LDA gives tetragonal CdNiCo2N [P4/mmm] (constrained to the Co2NiZnN lattice) an electronic density of states near the Fermi level (within about 0.2 eV) of 1.027 states/eV per atom, a spin polarization near EF of -6.65 % and a maximum local spin moment of 0.501 μB.

HSE06 predicts that tetragonal Zn2Au3Mo [P4/mmm] has an electronic density of states near the Fermi level (within about 0.2 eV) of 0.343 states/eV per atom.